| crystal | symmetry | theory | result |
|---|---|---|---|
| C17H14Cu2I2NP | P-1, triclinic | r2SCAN + spin-orbit coupling | spin-splitting energy ΔE (VB) 0.00 meV; VB spin-splitting coefficient α 0.00 eV Å; conduction-electron spin splitting 0.00 meV; conduction-band spin-splitting coefficient α 0.00 eV Å |
| NaRaBO3 | C2/m | r2SCAN + spin-orbit coupling | spin-splitting energy ΔE (VB) 0.00 meV; VB spin-splitting coefficient α 0.00 eV Å; conduction-electron spin splitting 0.00 meV; conduction-band spin-splitting coefficient α 0.00 eV Å |
| KSbBr4 | C2/c, monoclinic | r2SCAN + spin-orbit coupling | spin-splitting energy ΔE (VB) 0.00 meV; VB spin-splitting coefficient α 0.00 eV Å; conduction-electron spin splitting 0.00 meV; conduction-band spin-splitting coefficient α 0.00 eV Å |
| SrTeS3 | P212121 | r2SCAN + spin-orbit coupling | spin-splitting energy ΔE (VB) 10 meV; conduction-electron spin splitting 19 meV; conduction-band spin-splitting coefficient α 0.15 eV Å |
| Ba8AsP3Cl4 | R-3m, rhombohedral | r2SCAN + spin-orbit coupling | spin-splitting energy ΔE (VB) 0.00 meV; VB spin-splitting coefficient α 0.00 eV Å; conduction-electron spin splitting 0.00 meV; conduction-band spin-splitting coefficient α 0.00 eV Å |
| SrLaCuTe3 (strontium lanthanum copper telluride) | Pnma, orthorhombic | r2SCAN + spin-orbit coupling | spin-splitting energy ΔE (VB) 0.00 meV; VB spin-splitting coefficient α 0.00 eV Å; conduction-electron spin splitting 0.00 meV; conduction-band spin-splitting coefficient α 0.00 eV Å |
| K2LiZnBr5 (potassium lithium zinc bromide) | Cmc2_1, orthorhombic | r2SCAN + spin-orbit coupling | spin-splitting energy ΔE (VB) 0.00 meV; conduction-electron spin splitting 0.00 meV; conduction-band spin-splitting coefficient α 0.09 eV Å |
| Ca2MgO3 (calcium magnesium oxide) | Immm, orthorhombic | r2SCAN + spin-orbit coupling | spin-splitting energy ΔE (VB) 0.00 meV; VB spin-splitting coefficient α 0.00 eV Å; conduction-electron spin splitting 0.00 meV; conduction-band spin-splitting coefficient α 0.00 eV Å |
| CsK2TlBr6 (cesium potassium thallium bromide) | R3, rhombohedral | r2SCAN + spin-orbit coupling | spin-splitting energy ΔE (VB) 26 meV; VB spin-splitting coefficient α 0.16 eV Å; conduction-electron spin splitting 0.00 meV |
| Ba2Zn2As3 (barium zinc arsenide) | C2/m, monoclinic | r2SCAN + spin-orbit coupling | spin-splitting energy ΔE (VB) 0.00 meV; VB spin-splitting coefficient α 0.00 eV Å; conduction-electron spin splitting 0.00 meV; conduction-band spin-splitting coefficient α 0.00 eV Å |
| C8H14Cl2N10 | P-1, triclinic | r2SCAN + spin-orbit coupling | spin-splitting energy ΔE (VB) 0.00 meV; VB spin-splitting coefficient α 0.00 eV Å; conduction-electron spin splitting 0.00 meV; conduction-band spin-splitting coefficient α 0.00 eV Å |
| SrCaPb intermetallic | Pnma, orthorhombic | r2SCAN + spin-orbit coupling | spin-splitting energy ΔE (VB) 0.00 meV; VB spin-splitting coefficient α 0.00 eV Å; conduction-electron spin splitting 0.00 meV; conduction-band spin-splitting coefficient α 0.00 eV Å |
| BaAg2SnSe2S2 | C2, monoclinic | r2SCAN + spin-orbit coupling | spin-splitting energy ΔE (VB) 0.00 meV; VB spin-splitting coefficient α 0.06 eV Å; conduction-electron spin splitting 0.00 meV |
| Y2SnSe4 (yttrium tin selenide) | C2/m, monoclinic | r2SCAN + spin-orbit coupling | spin-splitting energy ΔE (VB) 0.00 meV; VB spin-splitting coefficient α 0.00 eV Å; conduction-electron spin splitting 0.00 meV; conduction-band spin-splitting coefficient α 0.00 eV Å |
| RbZn(SO4)Cl | P2_1/c, monoclinic | r2SCAN + spin-orbit coupling | spin-splitting energy ΔE (VB) 0.00 meV; VB spin-splitting coefficient α 0.00 eV Å; conduction-electron spin splitting 0.00 meV; conduction-band spin-splitting coefficient α 0.00 eV Å |
| Ra2OBrF | P3m1 | r2SCAN + spin-orbit coupling | spin-splitting energy ΔE (VB) 310 meV; conduction-electron spin splitting 0.00 meV; conduction-band spin-splitting coefficient α 0.05 eV Å |
| Ag2SeCl | P21/c | r2SCAN + spin-orbit coupling | spin-splitting energy ΔE (VB) 0.00 meV; VB spin-splitting coefficient α 0.00 eV Å; conduction-electron spin splitting 0.00 meV; conduction-band spin-splitting coefficient α 0.00 eV Å |
| Ca3B2S6 | C2/c, monoclinic | r2SCAN + spin-orbit coupling | spin-splitting energy ΔE (VB) 0.00 meV; VB spin-splitting coefficient α 0.00 eV Å; conduction-electron spin splitting 0.00 meV; conduction-band spin-splitting coefficient α 0.00 eV Å |
| Rb2AgInBr6 (rubidium silver indium bromide) | P2_1/c, monoclinic | r2SCAN + spin-orbit coupling | spin-splitting energy ΔE (VB) 0.00 meV; VB spin-splitting coefficient α 0.00 eV Å; conduction-electron spin splitting 0.00 meV; conduction-band spin-splitting coefficient α 0.00 eV Å |
| SrYAgS3 | C2/m | r2SCAN + spin-orbit coupling | spin-splitting energy ΔE (VB) 0.00 meV; VB spin-splitting coefficient α 0.00 eV Å; conduction-electron spin splitting 0.00 meV; conduction-band spin-splitting coefficient α 0.00 eV Å |
| SrZnSb (strontium zinc antimonide) | C2/m, monoclinic | r2SCAN + spin-orbit coupling | spin-splitting energy ΔE (VB) 0.00 meV; VB spin-splitting coefficient α 0.00 eV Å; conduction-electron spin splitting 0.00 meV; conduction-band spin-splitting coefficient α 0.00 eV Å |
| RbC3O3 | C2/m, monoclinic | r2SCAN + spin-orbit coupling | spin-splitting energy ΔE (VB) 0.00 meV; VB spin-splitting coefficient α 0.00 eV Å; conduction-electron spin splitting 0.00 meV; conduction-band spin-splitting coefficient α 0.00 eV Å |
| CuBF4 | P2_1/c, monoclinic | r2SCAN + spin-orbit coupling | spin-splitting energy ΔE (VB) 0.00 meV; VB spin-splitting coefficient α 0.00 eV Å; conduction-electron spin splitting 0.00 meV; conduction-band spin-splitting coefficient α 0.00 eV Å |
| Ba2WMoO8 (barium tungsten molybdenum oxide) | I-4, tetragonal | r2SCAN + spin-orbit coupling | spin-splitting energy ΔE (VB) 0.00 meV; conduction-electron spin splitting 0.00 meV |